DFT results

Mo₃Si (Pm3̄n, No. 223), V_Mo–Br complex, Br with 6 Mo and 3 Si neighbors / r²SCAN / Br vibrational energy ħω (lowest of three modes, frozen host lattice) 14 meV / energy quantum of the second-highest of the three localised bromine vibrations with the host held fixed 25 meV / highest of the three localised-mode energies of bromine (frozen host) 29 meV
Al (Fm3̄m, No. 225), Brᵢ migration, highest TS for 3D diffusion, Br coordination: 8 Al, off-lattice host Al / r²SCAN / lower vibrational energy ħω of Br perpendicular to the migration path (host atoms fixed) 18 meV / higher vibrational energy ħω of Br perpendicular to the migration path (host atoms fixed) 26 meV